[scalar-relativistic ωB97M-V] an isolated pair of neutral B and Na atoms, lowest electronic state found, relative to the separate atoms (remark: not checked against measurements): energy relative to the separated atoms at R = 0.25 Å = 885.4 eV, energy relative to the separated atoms at R = 0.3 Å = 627.9 eV, energy relative to the separated atoms at R = 0.35 Å = 455.3 eV, energy relative to the separated atoms at R = 0.4 Å = 331.9 eV, energy relative to the separated atoms at R = 0.45 Å = 243.3 eV, energy relative to the separated atoms at R = 0.5 Å = 179.8 eV
[scalar-relativistic Hartree-Fock] neutral O atom interacting with a neutral Cr atom in vacuum, lowest electronic state found, relative to the separated-atom limit (remark: not checked against measurements): energy relative to the separated atoms at R = 0.4 Å = 820.9 eV, energy relative to the separated atoms at R = 0.45 Å = 595.6 eV, energy relative to the separated atoms at R = 0.5 Å = 431.3 eV, energy relative to the separated atoms at R = 0.6 Å = 224.4 eV, energy relative to the separated atoms at R = 0.7 Å = 120.6 eV, energy relative to the separated atoms at R = 0.8 Å = 67.62 eV